We ran harmonic transition-state theory on rev-vdW-DF2 on the dissociation step *RhCl(PF3)2 → *RhCl(PF3) + *PF3 on the (211) facet of Rh (remark: this method missed its lab check on barriers; a bond is so stretched that an adsorbate may be little more than its pieces; it probably has a faster way to split; no saddle, as the path falls straight to the products) and found that its log10 of the forward rate constant in s⁻¹ at 200 °C is 10.6, its log10 of the forward rate constant in s⁻¹ at 300 °C is 10.9 and its log10 of the forward rate constant in s⁻¹ at 400 °C is 11.2.

When dissociation of adsorbed W(CH$_{3}$)$_{6}$ into adsorbed W(CH$_{3}$)$_{5}$ and CH$_{3}$ on the Si-terminated (112) surface of tetragonal WSi$_{2}$ carrying 3.2 N(CH$_{3}$)$_{2}$ per nm² (1.24 nm² of surface per periodic cell) is calculated with harmonic transition-state theory on rev-vdW-DF2 (remark: this method missed its lab check on clean surfaces' barriers; may be too fast, as any rise to the separated fragments isn't counted), the log10 of the forward rate constant in s⁻¹ at 200 °C is 8.6, the log10 of the forward rate constant in s⁻¹ at 300 °C is 9.3, the log10 of the forward rate constant in s⁻¹ at 400 °C is 9.8 and the log10 of the probability of reaction per impinging gas molecule at 300 °C, provided the layer does not block it is -2.7.

We ran harmonic transition-state theory on r2SCAN+rVV10//rev-vdW-DF2 on the reaction Ru(PhEt)(chd)* + O* → Ru(cyclo[C(CH2CH2)CHCHCHCHCH])(chd)* + OH* on Ru(10-15) (PhEt: ethylbenzene, chd: 1,3-cyclohexadiene) (remark: the same calculation in rev-vdW-DF2 missed its lab check on barriers; a bond is so stretched that an adsorbate may be little more than its pieces; an adsorbate's ring lies on the surface, and has nearly left its metal) and found that its base-10 logarithm of the per-site forward rate constant in s⁻¹ at 200 °C and unit coverages is -5.2, its base-10 logarithm of the per-site forward rate constant in s⁻¹ at 300 °C and unit coverages is -2.3 and its base-10 logarithm of the per-site forward rate constant in s⁻¹ at 400 °C and unit coverages is -0.2.

We ran harmonic transition-state theory on optB88-vdW//rev-vdW-DF2 on the elementary step *SiHF$_{2}$ → *SiF$_{2}$ + *H on tetragonal-phase MoSi$_{2}$(110) with mixed Mo/Si termination (remark: the same calculation in rev-vdW-DF2 missed its lab check on barriers; the saddle has no imaginary mode on a rigid slab; the saddle is mainly another motion than the bond's breaking) and found that its log10 of the forward rate constant in s⁻¹ at 200 °C is 10.3, its log10 of the forward rate constant in s⁻¹ at 300 °C is 10.8, its log10 of the forward rate constant in s⁻¹ at 400 °C is 11.1 and its log10 of the reverse rate coefficient in s⁻¹ per surface site at 300 °C, for unit coverages of the reacting species is 9.3.

When the reaction Ti(C6H6)2* → Ti(cyclo[CCHCHCHCHCH])(C6H6)* + H* on Si-terminated C54-TiSi2(111) precovered with 8.8 Cl per nm² (1.82 nm² of surface per periodic cell) is calculated with harmonic transition-state theory on optB88-vdW//rev-vdW-DF2 (remark: the same calculation in rev-vdW-DF2 missed its lab check on clean surfaces' barriers; the surface itself rearranges; an adsorbed state may be short-lived; the layer has a lower arrangement that the search missed; the barrier may be far too high, as the path may not begin at the reactant's lowest pose; the layer rearranges into a higher form than its reference, and a lower one may exist; may include a further rebuilding of the surface; only an estimate, as no saddle converged; may be too fast, as any rise to the separated fragments isn't counted), the log10 of the forward rate constant in s⁻¹ at 200 °C is 2.6, the log10 of the forward rate constant in s⁻¹ at 300 °C is 4.3 and the log10 of the forward rate constant in s⁻¹ at 400 °C is 5.6.

We ran harmonic transition-state theory on rev-vdW-DF2 on the reaction SiH3Cl* → SiH2Cl* + H* on Si-terminated CoSi2(111) precovered with 9.9 Cl per nm² (1.12 nm² cell) (remark: this method missed its lab check on clean surfaces' barriers; the surface itself rearranges; the layer has a lower arrangement that the search missed; the layer rearranges into a higher form than its reference, and a lower one may exist; may include a further rebuilding of the surface; DFT didn't follow the whole path) and found that its log10 of the forward rate constant in s⁻¹ at 200 °C is -5.2, its log10 of the forward rate constant in s⁻¹ at 300 °C is -2.3 and its log10 of the forward rate constant in s⁻¹ at 400 °C is -0.3.

When the reaction Ru(cyclo[C(CH2CH2)CHCHCHCH])(EtCp)* → Ru(EtCp)* + cyclo[C(CH2CH2)CHCHCHCH]* on Al/Ru-terminated RuAl(110) is calculated with harmonic transition-state theory on r2SCAN+rVV10//rev-vdW-DF2 (remark: the same calculation in rev-vdW-DF2 missed its lab check on barriers; an adsorbate's ring lies on the surface, and has nearly left its metal; the slab's lower magnetic state isn't used), the log10 of the forward rate constant in s⁻¹ at 200 °C is 5.9, the log10 of the forward rate constant in s⁻¹ at 300 °C is 7.3 and the log10 of the forward rate constant in s⁻¹ at 400 °C is 8.2.

When the reaction Co(iPr-dad)2* → Co(CH3CH(CH3)NCHCNCH(CH3)CH3)(iPr-dad)* + H* on Co/Si-terminated CoSi(100) precovered with 3.8 I per nm² (1.56 nm² cell, iPr-dad: 1,4-diisopropyl-1,4-diazabutadiene) is calculated with harmonic transition-state theory on r2SCAN+rVV10//rev-vdW-DF2 (remark: the same calculation in rev-vdW-DF2 missed its lab check on clean surfaces' barriers; the energy of spin polarization is rev-vdW-DF2's; the search may have missed a lower arrangement of the layer; the slab's lower magnetic state isn't used; may be too fast, as any rise to the separated fragments isn't counted), the log10 of the forward rate constant in s⁻¹ at 200 °C is 4.1, the log10 of the forward rate constant in s⁻¹ at 300 °C is 5.7 and the log10 of the forward rate constant in s⁻¹ at 400 °C is 6.9.